an N vacancy with added O near the interface of SiO2 on Si3N4, 1.8 Å into the amorphous Si3N4 from interface 1; HISS (remark: one site in one model; a metastable level in HSE06; the same calculation in HSE06 missed its lab check); transition level above valence band of amorphous Si3N4 (+1/0) 3.14 eV; transition level above valence band of amorphous Si3N4 (0/-1) 3.01 eV